Within DFT (r2SCAN), Ti4Ga2CO (P-3m1) (remark: metallic, and in good metals electrons carry most of the heat) is found to have a K/G of 1.52, a v$_{l}$ of 7.28 km s⁻¹, a speed of sound (transverse waves) of 4.31 km s⁻¹, an average speed of sound of 4.78 km s⁻¹, a Debye temperature θ$_{D}$ of 602 K and a minimum lattice thermal conductivity of 1.6 W m⁻¹ K⁻¹.

Sn-119 Moessbauer spectrometry of Ca$_{5}$Pd$_{6}$Sn$_{6}$ (Im-3m, no. 229) was studied in DFT (r2SCAN), where its chemical isomer shift of tin relative to SnO$_{2}$ or CaSnO$_{3}$ equals 1.85 mm/s, its quadrupolar splitting for Sn equals 0.08 mm/s, its V$_{zz}$(Sn) equals -0.91 ×10²¹ V/m² and its Sn quadrupolar asymmetry parameter η$_{Q}$ equals 0.00.

TiMnFe2 (P4/mmm) was studied in DFT (r2SCAN), where its average partial charge on titanium by Bader partitioning equals 1.20 e, its average partial charge on manganese by Bader partitioning equals 0.04 e and its average partial charge on iron by Bader partitioning equals -0.62 e.

wolframite-type NaScW$_{2}$O$_{8}$ was studied in DFT (r2SCAN), where its electron DOS effective mass equals 4.6 m0, its 300 K effective density of conduction-band states N$_{C}$ equals 2.5e+20 per cm³, its energy separation to the next conduction band equals 0.15 eV, its m$_{h}$* equals 4.5 m0, its m$_{h}$* (DOS) equals 7.6 m0 and its valence band effective density of states N$_{v}$ at 300 K equals 5.2e+20 per cm³.

La$_{5}$NiPb$_{3}$ (P6$_{3}$/mcm, no. 193) was studied in DFT (r2SCAN), where its mean Bader atomic volume of lanthanum equals 26.3 Å^3, its mean Bader atomic volume of nickel equals 24.8 Å^3 and its mean Bader atomic volume of lead equals 44.5 Å^3.

Within r²SCAN shifted to the HSE06 gap, GaBF4 (Pnma) is found to have a direct-transition absorption onset at α = 1 × 10⁴ cm⁻¹ of 6.31 eV, a calculated absorption threshold measured from the band-gap energy of 0.17 eV, a direct-transition absorption onset at α = 10 × 10⁴ cm⁻¹ of 6.42 eV, an α at 589 nm (direct transitions only) of 0.00 per μm and a maximum theoretical PV efficiency for a 0.5-micrometer-thick absorber (direct absorption only) of 0.0 %.

ZrNbSi (P4/nmm, no. 129) was studied in DFT (r2SCAN), where its D(E$_{F}$) equals 0.41 per eV per atom.

Au$_{4}$AlP$_{10}$ (R3m, no. 160) was studied in DFT (r2SCAN), where its unscreened intraband plasma energy equals 1.83 eV, its unscreened plasma energy (minimum over polarisation directions) equals 0.81 eV, its lowest plasmon energy equals 18.20 eV, its absorptance averaged over the solar spectrum in the opaque limit equals 62 %, its luminous transmittance of a 10 nm thick film equals 37 % and its bandwidth of hyperbolic dispersion equals 0.00 eV.

Within DFT (r2SCAN), CaPd$_{2}$In (P6$_{3}$/mmc, no. 194) is found to have a worst-axis ρ$_{0λ}$ of 19.3 ×10⁻¹⁶ Ω m².

Within DFT (r2SCAN), Sc3RuPt2Ga3 (P-62m) is found to have an absorption cross section per particle volume (C$_{abs}$/V) for a small sphere immersed in water, 400 to 700 nm of 12 μm²/μm³ and an absorption cross section per particle volume (C$_{abs}$/V) for a small sphere immersed in water, 700 to 1350 nm of 7.0 μm²/μm³.

Within DFT (r2SCAN), Y2CoRuZn (Imm2) is found to have a worst-axis ρ$_{0λ}$ of 30.4 ×10⁻¹⁶ Ω m².

Within DFT (r2SCAN), ScRhB4 (Cmmm) is found to have an interband ε$_{2}$ averaged over 800–2500 nm of 18.

Within r²SCAN+rVV10, RbYHgS$_{3}$ (Cmcm, no. 63) is found to have a VB1–VB2 splitting of 0.00 eV.

Within DFT (r2SCAN), Y$_{2}$Ni$_{4}$GaSn$_{3}$ (P-4m2, no. 115) is found to have an average partial charge on yttrium by Bader partitioning of 1.73 e, an average partial charge on nickel by Bader partitioning of -0.67 e, an average partial charge on gallium by Bader partitioning of -0.09 e and an average partial charge on tin by Bader partitioning of -0.24 e.

La$_{6}$SeBr$_{8}$ (R-3, no. 148) was studied in r²SCAN+rVV10, where its mean Bader atomic volume of lanthanum equals 24.6 Å^3, its mean Bader atomic volume of selenium equals 31.7 Å^3 and its mean Bader atomic volume of bromine equals 36.4 Å^3.

Within r²SCAN+rVV10, Ag2(SO4)F (C2) is found to have a mean Bader atomic volume of silver of 16.4 Å^3, a mean Bader atomic volume of sulfur of 3.4 Å^3, a mean Bader atomic volume of oxygen of 12.5 Å^3 and a mean Bader atomic volume of fluorine of 13.4 Å^3.

RbCoBr3 (P63/mmc) was studied in r²SCAN+U+rVV10, where its average partial charge on rubidium by Bader partitioning equals 0.87 e, its average partial charge on cobalt by Bader partitioning equals 1.13 e and its average partial charge on bromine by Bader partitioning equals -0.67 e.

BaLa$_{3}$In$_{2}$ (Pm, no. 6) was studied in DFT (r2SCAN), where its stiffness matrix element C$_{44}$ equals 16.8 GPa, its stiffness matrix element C$_{55}$ equals 19.8 GPa, its stiffness matrix element C$_{66}$ equals 20.2 GPa, its stiffness matrix element C$_{15}$ equals 0.3 GPa, its stiffness matrix element C$_{25}$ equals 0.2 GPa and its stiffness matrix element C$_{35}$ equals 2.4 GPa.

Within DFT (r2SCAN), ScCu2Ga2 (Immm) is found to have a size of the Cu NMR quadrupolar coupling C$_{Q}$ of 9.55 MHz, a highest NQR transition frequency for Cu of 4.83 MHz, a V$_{zz}$(Ga) of 7.18 ×10²¹ V/m², a Ga quadrupolar asymmetry parameter η$_{Q}$ of 0.58, a size of the Ga NMR quadrupolar coupling C$_{Q}$ of 29.7 MHz and a highest NQR transition frequency for Ga of 15.6 MHz.

Within DFT (r2SCAN), ZrMo$_{5}$ (C2/m, no. 12) is found to have an interband imaginary permittivity ε″ at 3 eV of 23 and an interband imaginary permittivity ε″ at 5 eV of 16.

Within DFT (r2SCAN), Th$_{2}$Cr$_{2}$C$_{3}$ (C2/m, no. 12) is found to have a Cr–C nearest-neighbor distance of 1.99 Å and a Th–C nearest-neighbor distance of 2.43 Å.

Ti$_{2}$Ni$_{2}$IrPdAl$_{2}$ (P-4m2, no. 115) was studied in DFT (r2SCAN), where its bare plasma frequency ω$_{pl}$ equals 1.87 eV, its rms electron group velocity at E$_{F}$ equals 1.69 ×10⁵ m/s, its ρλ equals 25.9 ×10⁻¹⁶ Ω m², its ħω_p,min equals 1.78 eV, its largest principal value of ω$_{p}$ equals 2.04 eV and its product of resistivity and electron mean free path along the most favourable axis equals 22.6 ×10⁻¹⁶ Ω m².

TlPuV2O8 (C2/m) was studied in r²SCAN+U, where its Pu spin moment magnitude (with SOC) equals 2.57 Bohr magnetons and its total spin moment (SOC included) equals 2.85 μB per formula unit.

Zn$_{3}$PI$_{3}$ (Pm, no. 6) was studied in r²SCAN+rVV10, where its hole effective mass along the b axis equals 0.66 m0, its c-axis hole mass m$_{h}$,c equals 1.1 m0 and its a-axis hole effective mass equals 1.9 m0.

yttrium monocarbide (C2/m, no. 12) was studied in r²SCAN+rVV10, where its D(E$_{F}$) equals 0.48 per eV per atom.

BaLaMn$_{2}$Se$_{5}$ (P4/mmm, no. 123) was studied in r²SCAN+rVV10, where its ΔE$_{f}$ equals -1.57 eV/atom.

Within r²SCAN+rVV10, C6H4CrErNO6 (P212121) (remark: 4f levels left out) is found to have an energy above the convex hull of 270 meV per atom and a calculated density of 3.16 g/cm3.

CrAu$_{6}$Ga (Fmmm, no. 69) was studied in DFT (r2SCAN), where its Cr 3d PDOS at E$_{F}$ (states/eV/Cr atom) equals 0.67, its Au 5d PDOS at E$_{F}$ (states/eV/Au atom) equals 0.091, its Ga 4s PDOS at E$_{F}$ (states/eV/Ga atom) equals 0.15 and its Ga 4p PDOS at E$_{F}$ (states/eV/Ga atom) equals 0.40.

Within r²SCAN shifted to the HSE06 gap, SrAlO(BO3) (Pccn) is found to have a refractive index in the long-wavelength limit of 1.62, an ε$_{inf}$ of 2.62, a n(589 nm) of 1.63, a birefringence Δn at long wavelengths of 0.016, an optical birefringence at 589 nm of 0.017 and an Abbe coefficient of 65.

Ta3VIr4 (P2/m) was studied in DFT (r2SCAN), where its D(E$_{F}$) equals 0.62 per eV per atom.

Within r²SCAN+rVV10, C$_{9}$H$_{12}$N$_{2}$O$_{4}$ (Cc, no. 9) is found to have a conduction-band effective mass of 11.00 m0.

TmBi$_{2}$O$_{4}$Cl (P4/mmm, no. 123) was studied in r²SCAN shifted to the HSE06 gap, where its refractive index in the long-wavelength limit equals 2.21, its ε$_{inf}$ equals 4.90, its n(589 nm) equals 2.29, its birefringence Δn at long wavelengths equals 0.073, its optical birefringence at 589 nm equals 0.065 and its direct-transition absorption onset at α = 1 × 10⁴ cm⁻¹ equals 2.94 eV.